First-principles data

crystal, symmetry, system, method, remark, result
trigonal Hf₂TiSiC₄, No. 156, -, HLE17, -, harmonic average of the effective mass of holes over crystal directions 3.190 m₀
LaNiBi, F-43m, -, AM05, -, harmonic average of the effective mass of holes over crystal directions 0.179 m₀; G_VRH 42.60 GPa; E_Hill 108.3 GPa; elastic constant C11 178.5 GPa; elastic constant C12 29.48 GPa
monoclinic NaLi₅O₆, No. 8, -, LDA, -, harmonic average of the effective mass of holes over crystal directions 2.877 m₀
Pb2Zn3Se3Te2, R3m, -, PBEsol, doubtful: the gap is so narrow that the bands may be inverted, harmonic average of the effective mass of holes over crystal directions 0.332 m₀
ScClI2, C2/m, -, vdW-DF3-opt1, -, harmonic average of the effective mass of holes over crystal directions 0.754 m₀
trigonal SrCaS₂O₈, No. 164, -, r2SCAN, doubtful, harmonic average of the effective mass of holes over crystal directions 2.817 m₀
Ca2PbWO6, C2/m, -, PBEsol, -, harmonic average of the effective mass of holes over crystal directions 0.559 m₀; G_VRH 35.89 GPa; E_Hill 97.16 GPa; maximum zone-centre vibrational frequency of the computational cell 775.5 cm⁻¹; VRH Poisson's ratio 0.353; longitudinal wave speed cL in a polycrystal 4.865 km/s
tetragonal Na₂AlGaS₄, No. 82, -, r2SCAN+rVV10, -, harmonic average of the effective mass of holes over crystal directions 0.728 m₀
ScGe2NbO8, I-4, -, rMS-RPBEl, doubtful, harmonic average of the effective mass of holes over crystal directions 1.575 m₀
monoclinic MgZn₅CdS₇, No. 8, -, r2SCAN, -, harmonic average of the effective mass of holes over crystal directions 0.526 m₀
trigonal TlInMo₂O₈, No. 164, -, LDA, -, harmonic average of the effective mass of holes over crystal directions 1.671 m₀; G_VRH 11.62 GPa; E_Hill 32.53 GPa; elastic constant C11 93.86 GPa; elastic constant C12 59.77 GPa
AsGaO2S, P4mm, -, rVV10, -, harmonic average of the effective mass of holes over crystal directions 0.583 m₀
Ba2TlNbO6, I4/m, -, HSE06, doubtful, harmonic average of the effective mass of holes over crystal directions 0.687 m₀
monoclinic ordered PtAs₀.₅P₁.₅, No. 4, -, r2SCAN, -, harmonic average of the effective mass of holes over crystal directions 0.212 m₀; maximum zone-centre vibrational frequency of the computational cell 479.8 cm⁻¹
Zn4SSe2Te, Pmm2, -, r2SCAN+D3(BJ)-ATM, doubtful, harmonic average of the effective mass of holes over crystal directions 0.448 m₀
orthorhombic ScInO₃, No. 33, -, mBEEF, doubtful, harmonic average of the effective mass of holes over crystal directions 2.416 m₀
TiSi5C6, P3m1, -, LDA, -, harmonic average of the effective mass of holes over crystal directions 0.827 m₀
tetragonal KGaTe₂, No. 140, -, r2SCAN, -, harmonic average of the effective mass of holes over crystal directions 0.603 m₀
LiTiRuSb, F-43m, -, optPBE-vdW, -, harmonic average of the effective mass of holes over crystal directions 0.820 m₀; G_VRH 59.42 GPa; E_Hill 155.4 GPa; elastic constant C11 187.8 GPa; elastic constant C12 108.3 GPa
monoclinic La₄Se₃SCl₄, No. 6, -, PBEsol, -, harmonic average of the effective mass of holes over crystal directions 0.653 m₀; G_VRH 33.41 GPa; E_Hill 86.73 GPa; maximum zone-centre vibrational frequency of the computational cell 245.5 cm⁻¹; alloy formation enthalpy from the Pnma parent compounds LaSeCl and LaSCl 3.093 meV atom⁻¹; VRH Poisson's ratio 0.298
tetragonal CsAgC₂, No. 123, -, r2SCAN, doubtful, harmonic average of the effective mass of holes over crystal directions 0.889 m₀
K2ThSnS4, P2/m, -, PBEsol, -, harmonic average of the effective mass of holes over crystal directions 0.558 m₀; G_VRH 23.06 GPa; E_Hill 58.13 GPa; maximum zone-centre vibrational frequency of the computational cell 286.1 cm⁻¹; VRH Poisson's ratio 0.260; longitudinal wave speed cL in a polycrystal 4.095 km/s
Sc4In3N7, R-3m, -, vdW-DF2, -, harmonic average of the effective mass of holes over crystal directions 0.442 m₀
HgPb3Se4, P-43m, -, HSE06, doubtful: the gap is so narrow that the bands may be inverted, harmonic average of the effective mass of holes over crystal directions 0.630 m₀
monoclinic ordered Ba₀.₂Sr₀.₈Te, No. 12, -, r2SCAN, -, harmonic average of the effective mass of holes over crystal directions 0.394 m₀; G_VRH 21.24 GPa; E_Hill 52.71 GPa; maximum zone-centre vibrational frequency of the computational cell 133.8 cm⁻¹; VRH Poisson's ratio 0.241; longitudinal wave speed cL in a polycrystal 3.600 km/s
HgPbS2, P-4m2, -, rVV10, -, harmonic average of the effective mass of holes over crystal directions 0.988 m₀
Mg5ZnTe3Se3, R3, -, GLLB-SC, -, harmonic average of the effective mass of holes over crystal directions 0.484 m₀
tetragonal Ba₂Al₂O₅, No. 121, -, PBEsol, doubtful: two programs disagree under PBEsol, harmonic average of the effective mass of holes over crystal directions 2.274 m₀
In5AlP3As3, P3m1, -, TASK, -, harmonic average of the effective mass of holes over crystal directions 0.207 m₀
tetragonal Cu₂AlBSe₄, No. 82, -, PBEsol, -, harmonic average of the effective mass of holes over crystal directions 0.396 m₀; G_VRH 38.02 GPa; E_Hill 99.34 GPa; elastic constant C11 117.7 GPa; elastic constant C12 66.69 GPa
orthorhombic BaRaSe₂, No. 47, superlattice with 3/3 periodicity, PBEsol, -, harmonic average of the effective mass of holes over crystal directions 0.452 m₀; G_VRH 21.42 GPa; E_Hill 54.28 GPa; VRH Poisson's ratio 0.267; longitudinal wave speed cL in a polycrystal 3.383 km/s; vt (polycrystal) 1.907 km/s
SrCa2As2, P-3m1, -, PBEsol, -, harmonic average of the effective mass of holes over crystal directions 0.493 m₀; G_VRH 21.70 GPa; E_Hill 55.04 GPa; elastic constant C11 72.25 GPa; elastic constant C12 32.59 GPa